DFT results

r²SCAN run on K2CuVSe2S2 (C2/c) finished: G = 11 GPa, elastic modulus = 29 GPa
r²SCAN run on Ge9Si (Imm2) finished: G = 57 GPa, elastic modulus = 136 GPa
r²SCAN run on Cu3Ag3Sn2 (P-6m2) finished: G = 33 GPa, elastic modulus = 90 GPa
r²SCAN run on B1 KH finished: G = 11 GPa, elastic modulus = 27 GPa
r2SCAN+rVV10 run on Na2MgTe2 (Ibam) finished: G = 9.8 GPa, elastic modulus = 25.6 GPa
r2SCAN+rVV10 run on NaPrSnS3 (P3m1) finished: G = 26 GPa, elastic modulus = 65 GPa
r²SCAN run on LiCuFeSnS4 (Pm) finished: G = 16 GPa, elastic modulus = 42 GPa
r²SCAN run on MoSi12As6 (R-3) finished: G = 24 GPa, elastic modulus = 64 GPa